With r2SCAN+rVV10, we obtain for Sn3SSe3Te2 (P3m1) (P3m1 configuration, 0% heteroatomic pairs) (remark: doubtful: it includes the strain energy of another functional's geometry) an energy relative to the P3m1 ordering with 25% unlike pairs of -0.131 meV atom⁻¹.